DFT results

Rb₂ZrI₃Br₃ (No. 166), SL with (m, n) = (2, 2)
functional: LDA
theoretical band gap: 1.44 eV

B1 tantalum carbide
functional: LDA
theoretical band gap: 0.00 eV

TiNiGe (No. 62)
functional: r²SCAN+rVV10
theoretical band gap: 0.00 eV

LaCePt₈ (No. 123), SL with (m, n) = (1, 1)
functional: HSE06
theoretical band gap: 0.00 eV